First-principles data

formula & system & method & result \\
\hline
second transition state (TS2) on the pathway in which OH⁻ attacks GeH$_{2}$(SiH$_{3}$)-SiH$_{3}$ (a cluster representing SiGe) in water and breaks its Ge–Si bond & 4 further explicit waters, etchant at 1 mol/L, direct path with no adduct; at this point: H transfer & B3LYP-D4/C-PCM & Ge–Si(leaving group) distance 4.126 Å; unsigned wavenumber of the imaginary mode 1176 1/cm \\
TS1 for aqueous ClO⁻ oxidation of the Ge-Si bond in the SiGe cluster Ge(SiH$_{3}$)$_{3}$-SiH$_{3}$ & 3 further explicit waters, etchant at 1 mol/L, multistep oxidation; at this point: Si-O forms & B3LYP-D4/C-PCM & Ge–Si(leaving group) distance 2.411 Å; unsigned wavenumber of the imaginary mode 52 1/cm \\
GeH$_{2}$(SiH$_{3}$)-SiH$_{3}$ + F⁻ in water, first intermediate of Ge-Si bond cleavage (cluster model of SiGe) & 6 further explicit waters, etchant at 1 mol/L, direct path with no adduct; at this point: with the bond broken and a new group on the center & B3LYP-D4/C-PCM & Ge–Si(leaving group) distance 3.491 Å; new Ge–F bond length 1.872 Å; ∠(new ligand–central atom–leaving group) 161 ° \\
aqueous Ge–Si cleavage intermediate of GeH(SiH$_{3}$)$_{2}$-SiH$_{3}$ (cluster model for SiGe) with NH$_{2}$O⁻ as the attacking species & 3 further explicit waters, etchant at 1 mol/L, direct path with no adduct; at this point: with the bond broken and a new group on the center & B3LYP-D4/C-PCM & Ge–Si(leaving group) distance 4.285 Å; new Ge–O bond length 1.870 Å; ∠(new ligand–central atom–leaving group) 95 ° \\
first transition state in the aqueous oxidation of the Ge-Si bond of GeH(SiH3)2-SiH3 (a cluster model of SiGe) by H2O2 with F⁻ & 3 further explicit waters, etchant at 1 mol/L, its parts already together, multistep oxidation; at this point: Si-F forms & B3LYP-D4/C-PCM & Ge–Si(leaving group) distance 2.445 Å; unsigned wavenumber of the imaginary mode 124 1/cm \\